First-principles data

| Formula | Symmetry | Functional | Remark | Result |
|---|---|---|---|---|
| Cl3 Si1 | C2/m, no. 12 | r2SCAN | - | slope of the VB edge energy vs. temperature at room temperature in a fixed cell 0.32 meV/K; zero-point renormalization of the valence band maximum at fixed lattice parameters 203 meV; phonon-induced shift of the valence band top at room temperature in a fixed cell 260 meV |
| PZT 50/50 | I4mm, no. 107 | r2SCAN | - | fixed-lattice dE_CBM/dT at room temperature -0.01 meV/K; conduction band edge shift due to zero-point motion in a fixed cell -157 meV; CBM renormalization at room temperature without thermal expansion -147 meV |
| MgTa2O6 | P42/mnm | r2SCAN | - | slope of the VB edge energy vs. temperature at room temperature in a fixed cell 0.25 meV/K; zero-point renormalization of the valence band maximum at fixed lattice parameters 260 meV; phonon-induced shift of the valence band top at room temperature in a fixed cell 300 meV |
| rock-salt magnesium selenide | - | r2SCAN | - | fixed-lattice dE_CBM/dT at room temperature -0.03 meV/K; conduction band edge shift due to zero-point motion in a fixed cell -37 meV; CBM renormalization at room temperature without thermal expansion -35 meV |
| Cu2 Ga1 In1 S4 | I4̄, no. 82 | r2SCAN | - | fixed-lattice dE_CBM/dT at room temperature -0.13 meV/K; conduction band edge shift due to zero-point motion in a fixed cell -31 meV; CBM renormalization at room temperature without thermal expansion -57 meV |
| cubic scandium nitride | - | r2SCAN | - | slope of the VB edge energy vs. temperature at room temperature in a fixed cell -0.09 meV/K; zero-point renormalization of the valence band maximum at fixed lattice parameters 28 meV; phonon-induced shift of the valence band top at room temperature in a fixed cell 10 meV |
| SrAl2O4 | P21 | r2SCAN | - | slope of the VB edge energy vs. temperature at room temperature in a fixed cell 0.79 meV/K; zero-point renormalization of the valence band maximum at fixed lattice parameters 425 meV; phonon-induced shift of the valence band top at room temperature in a fixed cell 571 meV |
| Al4B6O15 | R3 | r2SCAN | - | fixed-lattice dE_CBM/dT at room temperature -0.29 meV/K; conduction band edge shift due to zero-point motion in a fixed cell -366 meV; CBM renormalization at room temperature without thermal expansion -402 meV |
| SrSi6N8 | Imm2 | r2SCAN | - | fixed-lattice dE_CBM/dT at room temperature -0.30 meV/K; conduction band edge shift due to zero-point motion in a fixed cell -256 meV; CBM renormalization at room temperature without thermal expansion -307 meV |
| InVO4 | Cmcm | r2SCAN | - | fixed-lattice dE_CBM/dT at room temperature -0.32 meV/K; conduction band edge shift due to zero-point motion in a fixed cell -251 meV; CBM renormalization at room temperature without thermal expansion -307 meV |
| Nb2 Se9 | P1̄, no. 2 | r2SCAN | - | fixed-lattice dE_CBM/dT at room temperature -0.53 meV/K; conduction band edge shift due to zero-point motion in a fixed cell -68 meV; CBM renormalization at room temperature without thermal expansion -184 meV |
| Hg2 I1 Na1 O2 | P6₂22, no. 180 | r2SCAN | - | slope of the VB edge energy vs. temperature at room temperature in a fixed cell 0.27 meV/K; zero-point renormalization of the valence band maximum at fixed lattice parameters 78 meV; phonon-induced shift of the valence band top at room temperature in a fixed cell 141 meV |
| lithium aluminum molybdate | P1̄, no. 2 | r2SCAN | - | slope of the VB edge energy vs. temperature at room temperature in a fixed cell 0.92 meV/K; zero-point renormalization of the valence band maximum at fixed lattice parameters 481 meV; phonon-induced shift of the valence band top at room temperature in a fixed cell 674 meV |
| ZnAl2O4 spinel | Fd-3m | r2SCAN | - | slope of the VB edge energy vs. temperature at room temperature in a fixed cell 0.19 meV/K; zero-point renormalization of the valence band maximum at fixed lattice parameters 308 meV; phonon-induced shift of the valence band top at room temperature in a fixed cell 332 meV |
| GaAl3P4 | P-43m | r2SCAN | - | fixed-lattice dE_CBM/dT at room temperature -0.15 meV/K; conduction band edge shift due to zero-point motion in a fixed cell -41 meV; CBM renormalization at room temperature without thermal expansion -67 meV |
| Pr₂(C₂O₄)(HPO₃)₂·4H₂O | P1̄, no. 2 | r2SCAN | The zero-point shift is larger than 1.5 eV, far beyond any that we have tested, so it's doubtful; By 300 K the gap moves by over half of itself, which is too much for a theory of second order | slope of the VB edge energy vs. temperature at room temperature in a fixed cell 0.99 meV/K; zero-point renormalization of the valence band maximum at fixed lattice parameters 804 meV; phonon-induced shift of the valence band top at room temperature in a fixed cell 1021 meV |